Crystal & Space group & Case & Method & Remark & Result \\
\hline
the reaction Ni(dmap)* → Ni(CH3N(CH3)CH2C(CH3)O)* + H* on Ni-terminated δ-Ni2Si(100) (axes b < a < c) & - & dmap: 1-dimethylamino-2-propoxide & rev-vdW-DF2 & this method missed its lab check & forward barrier E$_a$,fwd, referenced to the adsorbed reactant 0.81 eV \\
gas-phase reaction SiBr(NMe2)3 → SiBr(NMe2)2 + NMe2 & - & - & a collision-limit estimate on ωB97M-V//PBE0-D3(BJ) & not checked against measurements & common logarithm of an upper bound on the high-pressure-limit rate constant in s⁻¹ at 200 °C -25.5; common logarithm of an upper bound on the high-pressure-limit rate constant in s⁻¹ at 300 °C -17.6; common logarithm of an upper bound on the high-pressure-limit rate constant in s⁻¹ at 400 °C -12.0 \\
dissociative electron capture by gaseous IrF$_2$Cl to give IrF$_2$⁻ and atomic chlorine & - & - & PBE0-D3(BJ)//ωB97X-D3(BJ) & not checked against measurements & thermochemical threshold at 0 K 0.06 eV \\
bare α-Al2O3(0001) & - & reaction SiMe2(NMe2)2 → SiMe2(NMe2)* + NMe2* (dissociative adsorption), 1.37 nm² cell & r2SCAN+rVV10 & - & R(Si-O) in the transition-state geometry, new bond 2.21 Å; R(N-Al) in the transition-state geometry, new bond 1.91 Å; R(Si-N) in the transition-state geometry, bond broken 1.95 Å; ν$_i$(TS), lower bound 163 cm-1 \\
(110) ZnF$_2$ & - & reaction Zn* + 2 F* + 2 HCOOH(g) → Zn vacancy + Zn(HCOO)2(g) + 2 HF(g) at a top Zn atom (originally bonded to 5 F), in-plane supercell area: 1.65 nm2 & r2SCAN+rVV10 & this method missed its lab check on which materials etch & ΔE$_{overall}$ per atom removed 3.51 eV \\
2H-MoTe$_2$ (P63/mmc) substitutionally doped with tantalum to 4.1×10²⁰ cm⁻³ (3.12% of the molybdenum sites) & - & periodically doped bulk layered solid, neutral dopants, cell held at the pristine r2SCAN+rVV10 size and shape, no spin-orbit interaction & TASK on r2SCAN+rVV10 geometries & not checked against measurements & dopant-induced VB edge shift (host-core reference) 0.044 eV; spectral weight retained by the valence band edge 94 %; Ta character of the VBM 2.8 %; E$_C$(doped) − E$_C$(undoped) with the host cores aligned 0.019 eV; conduction-band-edge spectral weight after doping 98 %; CBM weight on Ta 0.6 % \\
layered hexagonal phase of GaN with a lutetium cation fraction of 8.33%, constrained to stay flat & - & in-plane cell vectors of the wurtzite phase's (0001) plane scaled by -2% biaxial strain, one special quasi-random Ga$_{44}$Lu$_4$N$_{48}$ cell & r2SCAN+rVV10 & - & V/N$_{cation}$ 24.11 Å3; c/a axial ratio 1.770; half the trace of the in-plane stress tensor (tensile positive) -18.9 GPa \\
niobium & Im-3m & C–vacancy complex, C neighboring 6 Nb, incl. vacancy formation, μ_C from CH$_4$ with H$_2$ as product & r2SCAN+rVV10 on rescaled r2SCAN geometries & not checked against measurements & solution energy E$_{sol}$ excluding zero-point energy 2.70 eV; dissolution energy with r2SCAN zero-point correction 2.14 eV \\
C_S + V_S (same atomic plane) in a free-standing 2H-MoS$_2$ ML & - & - & dielectric-dependent range-separated hybrid r2SCAN & a charge is only barely stable; such values missed their lab check & double acceptor level (-1/-2) above E$_v$ 2.72 eV; double acceptor level (-1/-2) below E$_c$ 0.03 eV; CTL (-1/-2) w.r.t. vacuum -3.94 eV \\
Pca2₁ Hf$_{0.5}$Zr$_{0.5}$O$_2$ with 6.25% Y on cation sites, compensated by vacancies on 1.56% of O sites & - & film constrained in plane to the (001) net of the polar phase, biaxially strained by +2%, own lowest-energy orientation, alloy modeled by one Hf$_{15}$Zr$_{15}$Y$_2$O$_{63}$ SQS & r2SCAN+rVV10 & - & Bader charge of Y (average) 2.24 e; Bader charge of Hf (average) 2.73 e; Bader charge of Zr (average) 2.69 e; Bader charge of O (average) -1.36 e \\
WO$_2$Cl on Si-terminated tetragonal WSi$_2$(112) & - & - & RPBE//rev-vdW-DF2 & the same calculation in rev-vdW-DF2 missed its lab check & energy of adsorption (negative = exothermic) -3.55 eV; formation energy (reference phases: W(s), HCl(g), H$_2$O(g), H$_2$(g)) -2.23 eV \\
surface-fluorinated monoclinic HfO$_2$(-111) (F coverage: 18.3 atoms/nm²) & - & reaction Hf(Me2amd)* + F* + H(Me2amd)(g) → Hf(Me2amd)2* + HF(g) (Me2amd = N,N'-dimethylacetamidinate) at a top Hf atom (originally bonded to already come out onto the surface, 6.3 Å from its site, and has 6 F), rebuilt surface, 1.31 nm² simulation cell & rev-vdW-DF2//r2SCAN+rVV10 & not checked against measurements; includes a rearrangement of the surface; the surface has many rebuilt forms, and lower ones may exist; the surface is metastable, as it has a lower form & reaction energy of ligand uptake -0.63 eV \\
uncovered (111) face of rhodium & - & Ta atom (bonded to 5 N, and to 2 Rh of the surface) of intact adsorbed Ta(NMe2)5, coverage = 1.01/nm2 & PBEsol ΔSCF on r2SCAN+rVV10 geometries & its lab check passed, but had no case like this; its calibration, in a metal, may not carry over; at best metastable, as a reacted form is lower; less sure for a transition metal in a compound & Fermi-referenced Ta 4f7/2 XPS binding energy calibrated to a single measured peak 24.04 eV \\
interstitial O$_2$ in a-InGaZnO$_4$ (cooling rate 270 K/ps) & - & void-adjacent site where it sits as triplet O$_2$ in charge state 0, neither O bonded to a metal, E$_F$ at the CBM, relative to O$_2$ gas & HISS & a learned potential made the glass; not checked against measurements, and a related check on crystals missed; without dispersion; one site in one model; includes a lasting rearrangement of the glass & defect formation energy, q = -1 -0.90 eV; defect formation energy, q = -2 -2.29 eV \\
gas-phase reaction Co(CO)2(NO)(NH3) → Co(CO)2(NO) + NH3 & - & - & PBE0-D3(BJ) & - & d$_{reactant}$(Co-N), leaving ligand 2.096 Å; summed Wiberg-Mayer bond order to the departing ligand 0.23; relaxed bond stiffness (inverse compliance) of the bond being cleaved 99 N/m; q$_{Bader}$(leaving ligand) in the reactant 0.13 e; D$_e$ to unrelaxed fragments 112 kJ/mol \\
bare RuAl(110) & - & O atom (in C4H10AlO; bonded to C and Al, and to Al of the surface) of reacted AlMe2(OiPr) (split into C4H10AlO (on Al and Ru) and CH3 (on Ru)), coverage 1.00 per nm² & r2SCAN+rVV10 & other products may be lower & O–C bond length 1.43 Å; O–Al bond length 1.84 Å; interatomic distance of the O-Al bond (adsorbate to substrate) 1.94 Å; vertical distance above the highest heavy atom of the adsorbate-free surface 2.1 Å \\